With binary-encounter-Bethe (BEB) theory on G0W0 levels//ωB97X-D3(BJ), we obtain for gaseous BiMe2 (name: dimethylbismuth) (remark: not checked against measurements) an ionization rate constant Kiz for Maxwellian electrons at Te = 2 eV of 9.3e-16 m³/s, an ionization rate constant Kiz for Maxwellian electrons at Te = 3 eV of 5.3e-15 m³/s, an ionization rate constant Kiz for Maxwellian electrons at Te = 5 eV of 2.6e-14 m³/s and an ionization rate constant Kiz for Maxwellian electrons at Te = 10 eV of 1.1e-13 m³/s. Calculations on ZrCp(NMe2)3 adsorbed on fluorinated monoclinic ZrO2(-111), with 18.0 F per nm² (coverage 0.75 per nm², intact) with rev-vdW-DF2//r²SCAN+rVV10 (remark: not checked against measurements; the surface is metastable, as it has a lower form; a bond of the surface opens) yield an adsorption energy E_ads (negative = exothermic) of -0.95 eV. With DD-PBE0 on HSE06 geometries, we obtain for a S_{O} center in β-Ga2O3 (C2/m) (charge +3, spin 1/2, on the O site with 3 Ga at a mean 1.91 Å, about C1 symmetry, nucleus: O with 3 Ga at 1.86 to 1.98 Å, 2.7 Å from the atom with the most spin) (remark: this charge is never the stable one) an isotropic ¹⁷O hyperfine constant A_iso of -17.0 MHz, an anisotropic ¹⁷O hyperfine coupling constant b (A∥ = a + 2b) of -11.7 MHz, a ¹⁷O quadrupolar coupling constant CQ of 4.19 MHz and a spin-up minus spin-down electron count in the atom's Voronoi cell of 0.069 electrons. With transition-state theory on HSE06-D3(BJ)//r²SCAN+rVV10, we obtain for the etch step (*Ge)3Ge(CH3) + HCl(g) → (*Ge)2GeCl(CH3) + *GeH (HCl breaking the Ge-Ge back bond) on (111) surface of germanium with one H atop every top-layer Ge atom (1.25 nm² cell) (remark: r2SCAN+rVV10 missed its lab check on barriers; a lower path may exist) a log10 of the rate of passing over the activation barrier in s⁻¹ per available site, gas reactant at 1 Torr, 25 °C of -25.5, a log10 of the rate of passing over the activation barrier in s⁻¹ per available site, gas reactant at 1 Torr, 250 °C of -13.4, a log10 of the rate of passing over the activation barrier in s⁻¹ per available site, gas reactant at 1 Torr, 600 °C of -6.8, a log10 k_ads→TS (s⁻¹) at 25 °C, adsorbed state as reactant of -19.6 and a log10 k_ads→TS (s⁻¹) at 250 °C, adsorbed state as reactant of -6.3. Calculations on Al on Y's site next to Zr on Y's site in cubic Y2O3 (Ia-3) (charge +2, C1 symmetry, atom: the defect's Al, with 4 O as neighbours) with r2SCAN meta-GGA yield a largest eigenvalue of the on-site force-constant matrix (all other atoms held fixed) of 18.5 eV/Å², an intermediate principal value of the onsite force-constant tensor Φii (all other atoms clamped) of 16.9 eV/Å² and a smallest eigenvalue of the on-site force-constant matrix with all other atoms held fixed of 16.3 eV/Å². With rev-vdW-DF2//r²SCAN+rVV10, we obtain for the removal of one surface atom as TiF4(g) on anatase TiO2(101), fluorinated (5.2 terminal + 5.2 bridging F nm⁻²), with 0.9 O nm⁻² each exchanged for 2 F (1.16 nm² cell) (remark: not checked against measurements; a rebuilt layer, which a real surface needn't reach; an upper bound) a ΔE_removal at the most favorable site found, with any ligands drawn from the surface of 1.54 eV. With PW6B95-D3(BJ)//ωB97X-D3(BJ), we obtain for the reactant complex of the gas-phase abstraction Rh(acac)(cod) + CH3 → Rh(CH3C(O)CHC(CH2)O)(cod) + CH4 (doublet; acac: acetylacetonate, cod: 1,5-cyclooctadiene) (remark: not checked against measurements) an enthalpy relative to the separated reactants at 298 K of -53.7 kJ/mol. Calculations on Fe_1 on Ru(0001) with r²SCAN+rVV10 yield an adatom–Ru bond length (shortest) at the most stable site of 2.42 Å, a vertical adatom height in the most favourable adsorption site, referenced to the clean surface's outermost atom of 1.81 Å, a Bader charge q in the most favorable site of 0.40 e, an adatom local spin magnetic moment, magnitude, by Hirshfeld analysis at the energetically most favorable site of 3.42 μB and a hcp−fcc hollow-site energy difference of -0.179 eV. With PBEsol ΔSCF on r²SCAN+rVV10 geometries, we obtain for a surface Pd atom (bonded to 9 Pd, and to C of the adsorbate; 0.1 Å above the adsorbate-free surface's top heavy atom; one of 2 alike) beside intact adsorbed aniline on pristine Pd(111) (coverage 0.95 per nm²) (remark: its lab check passed, but had no case like this) a binding energy of the Pd 3d5/2 photoemission line (zero at the Fermi level, calibrated using one measured line) of 335.40 eV and a ΔEB(Pd 3d5/2) relative to the substrate line of 0.31 eV. With PBEsol on rescaled r²SCAN geometries, we obtain for a freestanding 0.42 nm (110) film of Al2Pt (Fm-3m) (2 atomic layers, 300 K, current along [1-10]) (remark: not checked against measurements) a conductance per unit width in the ballistic limit (Fermi energy shifted by -0.2 eV) of 4.83 G₀/nm, a conductance per unit width in the ballistic limit (Fermi energy shifted by -0.1 eV) of 4.55 G₀/nm, a conductance per unit width in the ballistic limit (Fermi energy shifted by +0.1 eV) of 5.46 G₀/nm and a conductance per unit width in the ballistic limit (Fermi energy shifted by +0.2 eV) of 4.61 G₀/nm. With rev-vdW-DF2, we obtain for the band of the antisymmetric Si-N stretch of NH bonded to two Si (one mode per cell) at the reacting site after the step N-H* + MoCl5 → N-MoCl4* + HCl on (0001) face of beta-Si3N4 carrying 6.0 NH2 sites and 6.0 NH sites per nm² (1.5 nm² cell) (remark: not checked against measurements; other bonds also changed, which the equation doesn't show; the product may have lower forms; less sure, as it couples to atoms that were held) a per-cell infrared absorption intensity for light polarized normal to the surface of 1.0 km/mol. Calculations on the reaction RhF5* → RhF4* + F* on Si-terminated MnP-type RhSi(011) (axes b < a < c) precovered with 7.6 F per nm² (1.58 nm² cell) with harmonic transition-state theory on RPBE//rev-vdW-DF2 (remark: the surface itself rearranges; the layer rearranges into a higher form than its reference, and a lower one may exist; an adsorbed state may be short-lived; the search may have missed a lower arrangement of the layer) yield a log10 of the forward rate coefficient in s⁻¹ at 200 °C of 12.1, a log10 of the forward rate coefficient in s⁻¹ at 300 °C of 12.2 and a log10 of the forward rate coefficient in s⁻¹ at 400 °C of 12.3.